Calculated properties

1. Cu₃Sn in P6₃/mmc: MS1 (remark: doubtful) DOS within ~0.2 eV of EF 0.283 states/eV per atom
2. GdGa3O6 in R3, -1.2% uniaxial strain along [0001]: RS-DDH net magnetic moment μ 0.70 μB/atom
3. ScGaAlN₃ in P3m1, +1.5% equibiaxial strain in (0001): DSH computed energy band gap 2.85 eV
4. AgAuZnSiSe₄ in I-4: r²SCAN-L computed energy band gap 0.28 eV
5. SnZn₄Te₅ in Imm2: PBEsol formation energy from the elements -0.28 eV per atom
6. Cu4SnGeS6 in Cm: N12 (remark: without LO-TO splitting) ω_max(Γ) 386 cm^-1
7. HfNb₄ in R-3m, with the lattice vectors of TiNb₄: HSE12 lowest optical phonon frequency at Γ (imaginary shown as negative) 101.3 cm^-1
8. Al2PSb in R3m, at 4 GPa: LDA (remark: doubtful: the gap is so narrow that the bands may be crossed or inverted) computed energy band gap 0.05 eV
9. TaMoCuPt in Pmmm: r²SCAN+SOC mean atomic volume 14.9 Å3/atom
10. MgIn₂GeN₄ in I-4: PET-MAD-S 1.6 (machine-learned potential) formation energy from the elements -0.40 eV per atom
11. Ag2Zn2In2Te3Se3 in P1: HISS me* 0.12 m_0
12. Zr₄PdAg in P4/mmm: SOGGA DOS within ~0.2 eV of EF 0.502 states/eV per atom
13. IrNiSn₄ in P4/mmm: AM05 mean atomic volume 20.4 Å3/atom
14. Sn3Se4Te2 in P-3m1: r²SCAN+D3(BJ) computed energy band gap 0.00 eV
15. NiGeSb in R-3m: PBEsol ħω_p (directional average) 5.265 eV, bare in-plane plasma frequency ωp,ab 5.516 eV, c-axis unscreened plasma energy 4.723 eV, (ρλ)_avg over directions 14.73 10⁻¹⁶ Ω m², resistivity–mean free path product in the basal plane 13.03 10⁻¹⁶ Ω m², ρλ along the c-axis 19.92 10⁻¹⁶ Ω m²
16. Ga3GeSe2 in Immm: PBEsol Debye temperature (elastic) 307.5 K